crystal; space group; case; theory; remark; result
Al4InY5; P4/mmm, no. 123; (110) surface, t_film = 7.6 Å; PET-OMAD-S (machine-learned potential); -; surface energy 1.16 J/m2
Cu2Al3; P-3m1; Zr substituting for Al (6-fold site), 1 in 27; DFT-HSE06; doubtful: it includes the strain energy of another functional's geometry; substitution energy 1.07 eV
Sc5SeS5; P-1, no. 2; Sc-site Hf (Hf(Sc)) (site 2 of 3), 1/15 substitution; DFT-r2SCAN; -; density of states within about 0.4 eV of the Fermi level 0.379 states/eV per atom
MnCo3B2; Fmm2; neutral Co-on-B antisite, 36-atom cell, from the pure elements; DFT-PBEsol; -; formation energy 2.55 eV